Calculated properties

Within B3LYP, trigonal Ga<sub>4</sub>In<sub>4</sub>AsP<sub>3</sub>Sb<sub>4</sub> (space group P3m1, trigonal) (remark: doubtful: it includes the strain energy of another functional's geometry) is found to have a mixing enthalpy with respect to P3m1 GaInAsSb and P3m1 GaInPSb of 0.455 meV atom⁻¹.